interstitial H in the coincidence interface of NiSi2(111), terminated by Si, with TiN(111), terminated by N, one solute atom per 0.88 nm², with TiN strained -2.8% and -2.8% to fit a 7:12 surface-cell match at 10.9° rotation / r2SCAN (remark: not checked against measurements; an idealized interface, with no sites tried inside the TiN; the conductor would break within itself first; the fracture surfaces are metastable) / E_seg,FS (interstitial site in bulk NiSi2, solute on the NiSi2 fracture surface, negative if favourable): -2.62 eV